Simulation summary

[HSE06] YNiGa (space group P63/mmc) (remark: doubtful): DOS within ~0.2 eV of E_F = 0.560 states/eV per atom
[HSE06] Cr3B4 (space group Immm): DOS within ~0.2 eV of E_F = 0.367 states/eV per atom
[MS-B86bl] B1 indium(III) nitride, -1.5% [110] uniaxial strain: DOS within ~0.2 eV of E_F = 0.020 states/eV per atom, strain energy E_s = 2.971 meV per atom, uniaxial tensile stress (negative in compression) = -4.379 GPa
[HISS] MoGeP (space group P4/nmm): DOS within ~0.2 eV of E_F = 0.620 states/eV per atom, shear modulus (VRH average) = 57.51 GPa, Hill-averaged Young's modulus = 157.3 GPa, elastic stiffness constant C11 = 218.2 GPa, elastic stiffness constant C12 = 174.2 GPa, elastic stiffness constant C13 = 175.8 GPa
[HSE06] AgCu2Al (space group P4/mmm): DOS within ~0.2 eV of E_F = 0.225 states/eV per atom, avg. Fermi velocity v_F = 13.65 10⁵ m/s
[rSCAN] Co2AlSi2 (space group P-3m1): DOS within ~0.2 eV of E_F = 0.284 states/eV per atom
[HSE06] NiTeSe (space group P3m1): DOS within ~0.2 eV of E_F = 0.311 states/eV per atom, avg. Fermi velocity v_F = 6.054 10⁵ m/s
[MS-B86bl] Ti2PdSi2 (space group P4/mbm): DOS within ~0.2 eV of E_F = 0.501 states/eV per atom
[r²SCAN+rVV10] ScNiCu (space group Imma): DOS within ~0.2 eV of E_F = 0.561 states/eV per atom
[PBEsol] La2InGa3Al4 (space group Amm2), -1.6% uniaxial strain along [001]: DOS within ~0.2 eV of E_F = 0.524 states/eV per atom, strain energy E_s = 0.944 meV per atom, uniaxial tensile stress (negative in compression) = -1.060 GPa
[HSE06] FeNi3Al4 (space group P4/mmm), (100) plane strained biaxially by -1.2%: DOS within ~0.2 eV of E_F = 0.227 states/eV per atom, strain energy E_s = 2.705 meV per atom, average in-plane normal stress (+ tensile, − compressive) = -2.910 GPa
[r²SCAN+rVV10] ZrWS2Te2 (space group P3m1), P = 6 GPa: DOS within ~0.2 eV of E_F = 0.397 states/eV per atom
[HISS] RuAg4 (space group R-3m): DOS within ~0.2 eV of E_F = 0.301 states/eV per atom, spin polarization P close to the Fermi level = -22.54 %, maximum atom-resolved spin moment = 2.258 Bohr magnetons
[vdW-DF-cx] Mn2N (space group P63/mmc), +3.6% biaxial strain in the (0001) plane, other dimensions held: DOS within ~0.2 eV of E_F = 0.890 states/eV per atom, strain energy E_s = 48.52 meV per atom, average in-plane normal stress (+ tensile, − compressive) = 23.45 GPa
[BEEF-vdW] AgCu5 (space group P4/mmm), at 10 GPa: DOS within ~0.2 eV of E_F = 0.295 states/eV per atom
[PBEsol] Ta5Pt3 (space group Cmmm): DOS within ~0.2 eV of E_F = 0.771 states/eV per atom, shear modulus (VRH average) = 67.07 GPa, Hill-averaged Young's modulus = 184.7 GPa, Hill-averaged Poisson ratio = 0.377, longitudinal wave velocity of the polycrystalline aggregate = 4.247 km s⁻¹, transverse sound velocity v_t of the polycrystalline aggregate = 1.889 km s⁻¹
[WC] RaCd2Sb2 (space group P-3m1): DOS within ~0.2 eV of E_F = 0.056 states/eV per atom
[MS2] PtSi4C4Sn (space group P3m1): DOS within ~0.2 eV of E_F = 0.154 states/eV per atom
[r²SCAN+SOC] ScHfSnN (space group P-3m1): DOS within ~0.2 eV of E_F = 0.316 states/eV per atom
[HSE06] YOs2Al2B (space group P4/mmm): DOS within ~0.2 eV of E_F = 0.283 states/eV per atom, shear modulus (VRH average) = 110.8 GPa, Hill-averaged Young's modulus = 274.2 GPa, elastic stiffness constant C11 = 432.2 GPa, elastic stiffness constant C12 = 98.91 GPa, elastic stiffness constant C13 = 60.50 GPa
[r²SCAN+rVV10] ordered Sn0.5Ge0.5 (space group C2/m): DOS within ~0.2 eV of E_F = 0.013 states/eV per atom
[PBEsol] Ta2Mo (space group P4/mmm): DOS within ~0.2 eV of E_F = 0.908 states/eV per atom, direction-averaged ω_p = 7.062 eV, ħω_p,ab = 7.713 eV, Drude plasma frequency for light polarized along c = 5.535 eV, orientationally averaged ρλ figure of merit = 6.480 10⁻¹⁶ Ω m², basal-plane ρλ = 5.377 10⁻¹⁶ Ω m²
[HSE06] titanium monophosphide (TiP) (space group R3m): DOS within ~0.2 eV of E_F = 0.219 states/eV per atom, avg. Fermi velocity v_F = 2.853 10⁵ m/s
[mBEEF] LaYCu2In6 (space group Amm2): DOS within ~0.2 eV of E_F = 0.272 states/eV per atom